DFT-PBEsol predicts that multilayer Ti3C2 MXene (under an applied pressure of 4 GPa) (remark: doubtful) has a density of states within about 0.2 eV of the Fermi level of 0.277 states/eV per atom.
vdW-DF-cx predicts that WTaS2Se2 [P3m1] (-1.6% isotropic strain within the (0001) plane) has a density of states within about 0.2 eV of the Fermi level of 0.435 states/eV per atom.
DFT-PBEsol gives AgNi2Mn3P3 [Amm2] (+1.6% isotropic strain within the (001) plane) a density of states within about 0.2 eV of the Fermi level of 0.686 states/eV per atom, a spin polarisation near the Fermi level of -28.95 %, a largest spin moment on one atom of 2.329 μB, an energy relative to the unstrained cell of 3.765 meV/atom and a mean in-plane stress, positive in tension of 3.353 GPa.
DFT-PBEsol predicts that MgAu3 [Pm-3m] has a density of states within about 0.2 eV of the Fermi level of 0.318 states/eV per atom.
Measurements on Fe0.5Co0.5 (B2, Pm-3m) find an ordered moment of 3 μB (for Fe, ordered alloy, approximate value, polarised neutron diffraction). DFT-PBEsol gives FeCo [Cmmm] a density of states within about 0.2 eV of the Fermi level of 0.893 states/eV per atom, a spin polarisation near the Fermi level of -62.38 %, a largest spin moment on one atom of 2.538 μB and an energy relative to the CuPt type structure of -66.12 meV/atom.
DFT-PBEsol predicts that MnFe6Pt2Pd [P4mm] has a density of states within about 0.2 eV of the Fermi level of 0.890 states/eV per atom, a spin polarisation near the Fermi level of -14.04 % and a largest spin moment on one atom of 2.887 μB.
DFT-PBE gives Nb2TaCaO6 [Amm2] a density of states within about 0.2 eV of the Fermi level of 0.320 states/eV per atom.
WC predicts that Sn8AuPd [C222] (+1.5% isotropic strain within the (001) plane) (remark: doubtful) has a density of states within about 0.2 eV of the Fermi level of 0.433 states/eV per atom.
PBE+D3(BJ) gives GaAgSeTe [P3m1] (ε = -2.4% along [0001], all other strain components zero) a density of states within about 0.2 eV of the Fermi level of 0.341 states/eV per atom and a mean Fermi velocity of 6.428 10⁵ m/s.
Measurements on unstrained Fe0.6Ni0.4 (alloy, Fm-3m) find an ordered moment of 2.44 μB (polycrystal, for Fe, 298 K, disordered, neutron scattering). DFT-PBEsol gives Ni2Fe3 [P4/mmm] (-2% isotropic strain within the (001) plane) a density of states within about 0.2 eV of the Fermi level of 0.716 states/eV per atom, a spin polarisation near the Fermi level of -5.93 %, a largest spin moment on one atom of 2.385 μB and a mean in-plane stress, positive in tension of -7.359 GPa.
DFT-PBE predicts that Fe2Mn [Fmmm] (-1.6% isotropic strain within the (010) plane) has a density of states within about 0.2 eV of the Fermi level of 1.123 states/eV per atom, a mean Fermi velocity of 3.113 10⁵ m/s, a spin polarisation near the Fermi level of 46.27 %, a largest spin moment on one atom of 2.105 μB, an energy relative to the unstrained cell of 7.517 meV/atom and a mean in-plane stress, positive in tension of -6.975 GPa.
DFT-PBE predicts that tetragonal Al3Zr (under an applied pressure of 8 GPa) has a density of states within about 0.2 eV of the Fermi level of 0.256 states/eV per atom.
BLYP gives Hf7Sr [Pmm2] (+1.5% isotropic strain within the (001) plane) a density of states within about 0.2 eV of the Fermi level of 0.958 states/eV per atom, an energy relative to the unstrained cell of 4.929 meV/atom and a mean in-plane stress, positive in tension of 2.132 GPa.
DFT-PBE gives WNb [P21/m] a density of states within about 0.2 eV of the Fermi level of 0.675 states/eV per atom.
PBE+D3(BJ) gives TaHfSe4 [P2/m] (-1.2% isotropic strain within the (100) plane) a density of states within about 0.2 eV of the Fermi level of 0.346 states/eV per atom, an energy relative to the unstrained cell of 3.194 meV/atom and a mean in-plane stress, positive in tension of -1.910 GPa.
DFT (LDA) gives Cu3Ga [Pm-3m] a density of states within about 0.2 eV of the Fermi level of 0.272 states/eV per atom and a mean Fermi velocity of 11.36 10⁵ m/s.
DFT-PBE gives RuAlO3 [Pm-3m] (remark: not the ground state; doubtful) a density of states within about 0.2 eV of the Fermi level of 0.516 states/eV per atom, an elastic constant C12 of 97.26 GPa, an elastic constant C44 of 67.23 GPa, a largest spin moment on one atom of 3.541 μB, a Poisson's ratio (Hill average) of 0.293 and a longitudinal speed of sound in a polycrystal of 6.850 km/s.
DFT (LDA) gives WHf3CN3 [P4mm] (remark: doubtful) a density of states within about 0.2 eV of the Fermi level of 0.400 states/eV per atom.
DFT (LDA) gives CrMoW2N4 [P3m1] (remark: doubtful) a density of states within about 0.2 eV of the Fermi level of 0.477 states/eV per atom.
DFT-r2SCAN gives Sn4Ge3Si3 [Imm2] (+1.5% uniaxial strain along [001], other dimensions held) a density of states within about 0.2 eV of the Fermi level of 0.055 states/eV per atom.
DFT-PBEsol predicts that Zn2VGe [P4/mmm] has a density of states within about 0.2 eV of the Fermi level of 0.839 states/eV per atom, a mean Fermi velocity of 2.913 10⁵ m/s, a spin polarisation near the Fermi level of 49.71 % and a largest spin moment on one atom of 0.613 μB.
DFT (LDA) predicts that WTi2Ge6 [C222] has a density of states within about 0.2 eV of the Fermi level of 0.322 states/eV per atom.
PBE+D3(BJ) gives ReVS2Te2 [P-6m2] (+1.5% isotropic strain within the (0001) plane) a density of states within about 0.2 eV of the Fermi level of 0.600 states/eV per atom, an energy relative to the unstrained cell of 4.730 meV/atom and a mean in-plane stress, positive in tension of 2.664 GPa.
revTPSS gives TaMnBa2O6 [P4/mmm] a density of states within about 0.2 eV of the Fermi level of 0.072 states/eV per atom, a spin polarisation near the Fermi level of 98.53 % and a largest spin moment on one atom of 3.729 μB.